{"formula": "biaxially strained H-covered Ge(001)-(2×1), ε = +1.5%", "case": "reaction H* + H* → H2(g) (recombinative desorption; both atoms leave one Ge atom) with both atoms from the first of two neighbouring top atoms that aren't dimerised (GeH-H and GeH-H), surface supercell of 2.64 nm²", "xc": "RPBE//r²SCAN+rVV10", "remark": "not checked against measurements", "reaction energy to the separated products [eV]": 0.46, "reaction energy to the adsorbed products, before desorption [eV]": 0.79}
{"formula": "Si(100)-(2×1), with one H on each dimer atom", "case": "etch step F2(g) → F (on a further Si and a further Si) + F (on a further Si), with the surface's Si-Si parted (the first reaction of F2 near the Si-Ge back bond of (*Ge)2(*SiH)SiH; Ge in place of two of the site's Si neighbours), 1.18 nm² cell", "xc": "RPBE//r²SCAN+rVV10", "remark": "not checked against measurements", "energy of reaction, separated reactants to product [eV]": -4.68}
{"formula": "the reaction IrCl(CO)3* + Si* → Ir(CO)3* + SiCl* on Ir(111)", "xc": "RPBE//rev-vdW-DF2", "remark": "this method puts whole depositions too far uphill", "ΔrE for separately adsorbed species [eV]": -1.29}
{"formula": "reaction Ru(Me-amd)2(CO)2* + O* → Ru(Me-amd)(CO)2* + CH3NC(CH3)(O)NCH3* on Ru(10-11)", "case": "Me-amd: N,N'-dimethylacetamidinate", "xc": "RPBE//rev-vdW-DF2", "remark": "this method puts whole depositions too far uphill", "ΔrE for separately adsorbed species [eV]": -0.22}
{"formula": "α-cristobalite SiO₂(101) with a single-silanol density of 4.9 nm⁻²", "case": "reaction O-SiH3* + NH2 → O-SiH2* + NH3 (hydrogen abstraction by a radical; following O-H* + SiH3(NiPr2) → O-SiH3* + HNiPr2; the grafted Si is bonded to one O of the surface), simulation cell of area 1.63 nm²", "xc": "RPBE//r²SCAN+rVV10", "remark": "not checked against measurements", "reaction energy from separated reactants to separated products [eV]": -0.86, "E(adsorbed products before desorption) − E(separated reactants) [eV]": -1.09, "energy change on desorption of the product molecule (adsorbed → gas) [eV]": 0.24}
{"formula": "otherwise clean (2×1)-Si(001) with a lone P atom right below the active site", "case": "reaction GeH3* → GeH2* + H* (decomposition of an adsorbed fragment; the group's H moves to a surface Si atom that is three or more bonds from its site, and its Ge atom bonds to a surface Si atom that is two bonds from its site) at the two atoms of one dimer (Si-GeH3 and Si-H), surface supercell of 2.36 nm²", "xc": "HSE06-D3(BJ)//r²SCAN+rVV10", "remark": "not checked against measurements; a bare dimer is flat rather than buckled in some state", "ΔrE [eV]": -0.99, "reaction energy to the product, at the best site found [eV]": -1.21}
{"formula": "the reaction SiHI3* → SiHI2* + I* on Si-terminated MnP-type RhSi(011) (axes b < a < c)", "xc": "r²SCAN+rVV10//rev-vdW-DF2", "remark": "not checked against measurements", "ΔrE for separately adsorbed species [eV]": -1.89}
{"formula": "the reaction AlH(CH3)2* + RuCl4* → AlH(CH3)2Cl* + RuCl3* on Al-terminated RuAl(100)", "xc": "r²SCAN+rVV10//rev-vdW-DF2", "remark": "this method puts whole depositions too far uphill; a bond is so stretched that an adsorbate may be little more than its pieces", "ΔrE for separately adsorbed species [eV]": -0.05}
{"formula": "bare TiN(100)", "case": "reaction imidazole → C3H3N2* + H* (by C-H scission, with the H going to the surface's N), 1.16 nm² cell", "xc": "RPBE//r²SCAN+rVV10", "remark": "not checked against measurements; its electronic state is in doubt", "ΔE_rxn (separated reactants → adsorbed products) [eV]": 0.65}
{"formula": "amorphous HfO₂ with 6.7 OH per 100 Å² of surface", "case": "reaction Hf(NMe2)4 → HfC8H24N4(H)* (in which the surface's O-H bond parts, with what it took from the surface in brackets; Hf(NMe2)4 = tetrakis(dimethylamido)hafnium) at a full inhibitor layer of benzenethiol (bound by PhSH + OH* → C6H5S* + H2O; 4.2 per nm²), less one molecule per cell,, supercell area of 1.19 nm²", "xc": "rev-vdW-DF2//r²SCAN+rVV10", "remark": "not checked against measurements; one patch of a glass that a learned potential made", "ΔE_rxn (separated reactants → adsorbed products) [eV]": -1.45}
{"formula": "reaction Mo(acac)* → Mo* + acac* on Mo(111)", "case": "acac: acetylacetonate", "xc": "RPBE//rev-vdW-DF2", "remark": "this method puts whole depositions too far uphill", "ΔrE for separately adsorbed species [eV]": -0.11}
{"formula": "the reaction CCHCHCHC* + O* → CCHCHCC* + OH* on Rh(211)", "xc": "optB88-vdW//rev-vdW-DF2", "remark": "not checked against measurements", "ΔrE for separately adsorbed species [eV]": 0.38}